Simulation summary

At the transition-state theory on r2SCAN+rVV10 level, the reaction O-H* + TiBr4 → O-TiBr3* + HBr (first ligand exchange) on α-cristobalite SiO2(101) with 4.9 single silanols per nm² (1.63 nm² cell) (remark: this method missed its lab check on barriers) shows a base-10 log of the elementary-step rate constant, in s⁻¹, from the adsorbed initial state at 300 °C of 7.3 and a base-10 log of the elementary-step rate constant, in s⁻¹, from the adsorbed initial state at 400 °C of 7.9.

According to transition-state theory on HSE06-D3(BJ)//r2SCAN+rVV10, the reaction SiH2Cl2(g) → SiHCl2* + H* (dissociative adsorption) at two neighbouring atoms of a step's edge (bare Si and bare Si) on otherwise hydrogen-covered silicon (001)-(2×1) surface with SB steps in the nonrebonded configuration (periodic surface cell, 4.73 nm²) (remark: r2SCAN+rVV10 missed its lab check on barriers; a spin crossing wasn't calculated) has a log10[k(800 °C)/s⁻¹], starting from the adsorbed state of 10.7 and a log10[k(1000 °C)/s⁻¹], starting from the adsorbed state of 10.9.

At the transition-state theory on HSE06-D3(BJ)//r2SCAN+rVV10 with a CCSD(T) cluster correction level, the reaction Si2H6(g) → Si2H5* + H* (dissociative adsorption) at two bonded surface atoms (bare Ge and bare Ge) on otherwise H-saturated Si(110) (periodic surface cell, 1.25 nm²) (remark: r2SCAN+rVV10 missed its lab check on barriers) shows a log10[k(800 °C)/s⁻¹], starting from the adsorbed state of 8.7 and a log10[k(1000 °C)/s⁻¹], starting from the adsorbed state of 9.2.